Computed values

[DD-r²SCAN] beta-Si3N4 (P63/m), complex formed by a silicon antisite on the nitrogen site and aluminum incorporated on the silicon sublattice (Si_N–Al_Si), N site, CN = 3 (Si), d_avg = 1.73 Å, M = 0 μB (q = +2), 1 μB (q = +1) (remark: it has rearranged away from the named sites; one charge is never the lowest (negative U)): configuration coordinate displacement ΔQ for the +2/+1 transition = 4.47 amu^½ Å, largest atom displacement on changing charge state, +2/+1 = 0.55 Å